Simulation summary

| crystal | symmetry | case | method | result |
|---|---|---|---|---|
| MoNb2ZrS8 | P3m1, no. 156 | neutral Mo antisite on the Nb site (MoNb) (site 2 of 2), 36-atom supercell | HSE06 | density of states within about 0.4 eV of the Fermi level 0.204 states/eV per atom; spin polarisation near the Fermi level -41.03 %; largest spin moment on one atom 0.592 μB |
| rutile VO2 | P42/mnm | Se substituting for O, 25% Se | r2SCAN+rVV10 | density of states within about 0.4 eV of the Fermi level 0.419 states/eV per atom; spin polarisation near the Fermi level 82.20 %; net spin moment of the cell 2.006 μB; largest spin moment on one atom 1.096 μB |